Mo2CoAl3 intermetallic (R-3m) by SevenNet-l3i5 (machine-learned potential) -> bulk modulus B 230 GPa
C3H6N8O6 (P-1), external pressure of 2 GPa by HSE06+D3(BJ) (remark: doubtful) -> orientationally averaged effective hole mass (harmonic average) 4.030 mₑ
Ca3Sc2O6 (I4/mmm) by DFT-r2SCAN -> orientationally averaged effective hole mass (harmonic average) 1.245 mₑ
MgZn2O3 (P-3m1), +1.6% biaxial strain in the (0001) plane by rigid-ion Morse (force field) -> energy relative to the unstrained structure 5.333 meV/atom, mean biaxial stress (tension positive) 5.648 GPa
gallium aluminum antimonide (Ga4AlSb5) (Cm), +1.5% [0001] uniaxial strain, lateral dimensions fixed by DFT-r2SCAN -> energy relative to the unstrained structure 2.095 meV/atom, σ (uniaxial, tension positive) 1.592 GPa
AgBC4N4 (P-43m), +1.6% (001) biaxial strain by HSE12 -> calculated direct band gap 6.620 eV, 50th-percentile optical transition energy 10.42 eV
platinum silver palladium silicide (Pt4AgPdSi2) (Cm) by DFT-PBEsol -> average distance from the Si site to its 12 nearest neighbors 2.784 Å
aluminum bismuth sulfide (AlBiS2) (P2/c) by DFT-HSE06 -> D(E) averaged from about 0.2 eV below to about 0.2 eV above E_F 0.093 states/eV per atom